First-principles data

A15 AuZr₃ (space group Pm-3n), neutral missing Zr atom, supercell size: 32 atoms, chemical potential limit: Zr-rich by PET-OMat-S (machine-learned potential) → formation enthalpy 2.12 eV